[r2SCAN on HSE06 geometries] ordered Hf0.5Zr0.5O2 (space group Pc), Al_Zr–F_O center, polar orthorhombic phase, Hf and Zr in alternate (001) planes, charge +1, spin 1/2, on the O site with 2 Hf and 1 Zr at a mean 2.11 Å, about C1 symmetry, nucleus: Zr with 7 O at 2.08 to 2.26 Å, 3.6 Å from the atom with the most spin (remark: a lower, rearranged state exists; the isotropic part is numerically unsure by about 3 MHz; the isotropic part lacks core polarization; in a test radical the isotropic part was over 25% off the all-electron value): ⁹¹Zr isotropic hyperfine coupling constant = 5.76 MHz
[HSE06] m-ZrO2, Tc_Zr defect, charge -3, spin 1, about C1 symmetry, nucleus: Zr with 7 O at 2.05 to 2.29 Å, 3.19 Å from the atom with the most spin (remark: hardly checked against measurements for such a metal; this charge is never the stable one; the ground state is unsure; the isotropic part is numerically unsure by about 3 MHz; the isotropic part lacks core polarization): ⁹¹Zr isotropic hyperfine coupling constant = -5.96 MHz
[PBEsol on HSE06 geometries] w-AlN, Si_Al–Zr_Al center, charge +1, spin 1/2, about C1 symmetry, nucleus: Zr with 5 N at 2.03 to 2.73 Å, part of the defect and with the most spin (remark: hardly checked against measurements for such a metal; much of the isotropic part may be the PAW potential's error; the isotropic part is numerically unsure by about 3 MHz; the orbital term is left out, and may be large; the isotropic part lacks core polarization): ⁹¹Zr isotropic hyperfine coupling constant = 54.5 MHz
[HSE06] quartz (SiO2) (space group P3_221), C_O–Zr_Si center, charge +1, spin 1/2, about C1 symmetry, nucleus: Zr with 5 O at 1.89 to 2.58 Å and 1 C at 2.13 Å, part of the defect, 2.13 Å from the atom with the most spin (remark: a lower, rearranged state exists; the isotropic part is numerically unsure by about 3 MHz; the isotropic part lacks core polarization): ⁹¹Zr isotropic hyperfine coupling constant = 25.3 MHz